LDA predicts that Sc3GaO6 in R3 (at 4 GPa) has a computed direct gap Eg,dir of 4.507 eV.